First-principles data

CuAg3Au3In3 (#156), using the CuNi3Au3In3 cell parameters / DFT (LDA) / calculated band gap Eg: 0.00 eV
YFeIrSi2 (#119), (001) in-plane biaxial strain of -2% / hybrid DFT (HSE06) / calculated band gap Eg: 0.00 eV
Ag4AlGa3Te8 (#1) / M06-2X / calculated band gap Eg: 4.09 eV
TiMnFe4 (#216), under +1.12% shear between [001] and [110] / DFT-PBEsol / calculated band gap Eg: 0.00 eV